First-principles data

Formula	Symmetry	System	Functional	Result
Cu2ZnPbSe4	I-4, No. 82	P = 4 GPa	DFT (r2SCAN)	calculated bandgap energy 0.00 eV
magnesium ditelluride	Pnnm, No. 58	-	DFT (r2SCAN)	lattice parameter a 5.803 Å; length of lattice vector b 7.100 Å; lattice constant c 4.436 Å; density 5.079 g/cm3; mean nearest-neighbour (NN) spacing 2.826 Å